DFT results

LDA run on trigonal tantalum disilicide (P3_112) (remark: doubtful: the average over energy may be far from the value at the Fermi level itself, and can even change the other way) finished: density of electronic states g(E) within roughly 0.4 eV on either side of the Fermi level = 0.303 states/eV per atom